Simulation summary

## V₇Mo (P4/mmm, no. 123)
AM05 results
volume per atom: 13.3 Å³/atom